Crystal & Symmetry & System & Theory & Remark & Result \\
\hline
HfZr$_2$CN$_2$(010) & Immm, orthorhombic & 4.6 Å thick layer & WC & - & density of states N(E) averaged over approximately E$_F$ ± 0.2 eV 0.370 states/eV per atom \\
indium metal (In) & I$\bar{4}$3d, cubic & (001) facet, 7.3 Å thick layer & DFT-LDA & doubtful & density of states N(E) averaged over approximately E$_F$ ± 0.2 eV 0.484 states/eV per atom \\
TaGe2 & P6222 & - & DFT (PBEsol) & - & density of states N(E) averaged over approximately E$_F$ ± 0.2 eV 0.380 states/eV per atom \\
IrRh$_5$(100) & C2/m, monoclinic & 19.9 Å thick layer & DFT (PBEsol) & - & density of states N(E) averaged over approximately E$_F$ ± 0.2 eV 1.413 states/eV per atom \\
anti-NiAs-type niobium(III) nitride & - & - & DFT (PBE) & - & density of states N(E) averaged over approximately E$_F$ ± 0.2 eV 0.205 states/eV per atom; ⟨v$_F$⟩ 4.497 10⁵ m/s \\
Bh-ordered CoPt(11$\bar{2}$0) & - & 8.0 Å thick layer & DFT-LDA & - & density of states N(E) averaged over approximately E$_F$ ± 0.2 eV 1.463 states/eV per atom; spin polarization near the Fermi level -69.34 %; maximum site-projected spin moment 1.935 μB \\
L10 NiFe(101) & P4/mmm, tetragonal & 8.1 Å thick layer & RPBE & - & density of states N(E) averaged over approximately E$_F$ ± 0.2 eV 0.835 states/eV per atom; spin polarization near the Fermi level -63.46 %; maximum site-projected spin moment 2.804 μB \\
δ-WN & P-6m2 & (11-20) surface, 10.0 Å film & DFT (PBE) & - & density of states N(E) averaged over approximately E$_F$ ± 0.2 eV 0.474 states/eV per atom \\
PdAu & - & (11-20) film, about 7 Å thick ({110} on the underlying cubic axes), with Pt for the outermost Pd & DFT (PBEsol) & doubtful & density of states N(E) averaged over approximately E$_F$ ± 0.2 eV 1.000 states/eV per atom \\
NbMo & Cmmm & (010) surface, 6.9 Å film & DFT (PBE) & - & density of states N(E) averaged over approximately E$_F$ ± 0.2 eV 1.140 states/eV per atom \\
columbium (Nb) & Im$\bar{3}$m, cubic & (001) facet, 14.7 Å thick layer & DFT (PBEsol) & - & density of states N(E) averaged over approximately E$_F$ ± 0.2 eV 1.157 states/eV per atom \\
B2 CoFe & Pm-3m & (110) surface, 6.0 Å film & DFT-LDA & - & density of states N(E) averaged over approximately E$_F$ ± 0.2 eV 0.886 states/eV per atom; spin polarization near the Fermi level -55.06 %; maximum site-projected spin moment 2.744 μB \\
MgAg & Pm-3m & (110) surface, 9.1 Å film & revPBE & doubtful & density of states N(E) averaged over approximately E$_F$ ± 0.2 eV 0.445 states/eV per atom \\
monoclinic titanium(II) oxide(100) & - & 7.9 Å thick layer & WC & - & density of states N(E) averaged over approximately E$_F$ ± 0.2 eV 0.691 states/eV per atom \\
B20 chromium monosilicide(001) & - & 4.5 Å thick layer & r2SCAN meta-GGA & doubtful & density of states N(E) averaged over approximately E$_F$ ± 0.2 eV 0.474 states/eV per atom \\
LiIn & Pm-3m & - & r2SCAN meta-GGA & - & density of states N(E) averaged over approximately E$_F$ ± 0.2 eV 0.279 states/eV per atom; ⟨v$_F$⟩ 12.84 10⁵ m/s \\
ordered EuS$_{0.5}$Te$_{0.5}$ & P4/mmm, tetragonal & - & DFT (PBE) & - & density of states N(E) averaged over approximately E$_F$ ± 0.2 eV 0.671 states/eV per atom; ⟨v$_F$⟩ 1.291 10⁵ m/s; spin polarization near the Fermi level 84.44 %; maximum site-projected spin moment 6.603 μB \\
face-centered cubic gold & - & - & PBE+SOC & - & density of states N(E) averaged over approximately E$_F$ ± 0.2 eV 0.295 states/eV per atom; ⟨v$_F$⟩ 13.02 10⁵ m/s \\
InAlAsSb & R3m & - & DFT-LDA & doubtful & density of states N(E) averaged over approximately E$_F$ ± 0.2 eV 0.041 states/eV per atom \\
ordered ZrSi$_{0.5}$Ge$_{0.5}$(010) & P2$_1$/m, monoclinic & 3.9 Å thick layer & rev-vdW-DF2 & - & density of states N(E) averaged over approximately E$_F$ ± 0.2 eV 0.715 states/eV per atom \\
WC-type chromium monocarbide(11$\bar{2}$0) & P$\bar{6}$m2, hexagonal & 5.3 Å thick layer & optB88-vdW & doubtful & density of states N(E) averaged over approximately E$_F$ ± 0.2 eV 0.733 states/eV per atom \\
PtNiGeSi(110) & Pmc2$_1$, orthorhombic & 9.1 Å thick layer & PW91 & - & density of states N(E) averaged over approximately E$_F$ ± 0.2 eV 0.371 states/eV per atom \\
CoZn & P6/mmm & - & DFT (PBE) & - & density of states N(E) averaged over approximately E$_F$ ± 0.2 eV 0.674 states/eV per atom; spin polarization near the Fermi level -44.84 %; maximum site-projected spin moment 1.438 μB \\
LaAu$_2$Si$_2$ & I4/mmm, tetragonal & - & r2SCAN meta-GGA & - & density of states N(E) averaged over approximately E$_F$ ± 0.2 eV 0.266 states/eV per atom \\
pyrite palladium diselenide(100) & - & 6.2 Å thick layer & DFT (PBEsol) & - & density of states N(E) averaged over approximately E$_F$ ± 0.2 eV 0.262 states/eV per atom \\
NbCd$_3$(111) & Pm$\bar{3}$m, cubic & 12.2 Å thick layer & DFT (PBE) & - & density of states N(E) averaged over approximately E$_F$ ± 0.2 eV 1.044 states/eV per atom \\
WGeSi(100) & I4mm, tetragonal & 9.8 Å thick layer & r2SCAN+SOC & - & density of states N(E) averaged over approximately E$_F$ ± 0.2 eV 0.527 states/eV per atom \\
Sn$_6$Ge$_3$PbSi$_2$(100) & C2, monoclinic & 6.6 Å thick layer & DFT (PBE) & - & density of states N(E) averaged over approximately E$_F$ ± 0.2 eV 0.413 states/eV per atom \\
TiTaAl$_4$(010) & Amm2, orthorhombic & 3.9 Å thick layer & optB88-vdW & - & density of states N(E) averaged over approximately E$_F$ ± 0.2 eV 0.689 states/eV per atom \\
Ti & - & (001) film, about 12 Å thick & r2SCAN meta-GGA & - & density of states N(E) averaged over approximately E$_F$ ± 0.2 eV 2.011 states/eV per atom \\
Hf$_2$CSi & Imm2, orthorhombic & - & DFT (PBEsol) & - & density of states N(E) averaged over approximately E$_F$ ± 0.2 eV 0.717 states/eV per atom; ⟨v$_F$⟩ 3.344 10⁵ m/s \\
Li2MnCoAs2 & P-4m2 & - & r2SCAN meta-GGA & - & density of states N(E) averaged over approximately E$_F$ ± 0.2 eV 0.450 states/eV per atom; spin polarization near the Fermi level 3.54 %; maximum site-projected spin moment 3.440 μB \\